a Si dangling bond (backed by three N) with P in place of the Si near the interface of Si3N4 on the polar faces of Al0.25Ga0.75N (1.0 Å into the amorphous Si3N4 from interface 2, the N face, (000-1), of Al0.25Ga0.75N against Si3N4) was studied in r2SCAN (remark: one site in one model; not checked against measurements), where its passivation reaction energy (negative if exothermic) exchanging atoms with black P and Si (Fermi level at mid-gap of Al0.25Ga0.75N) equals 1.94 eV.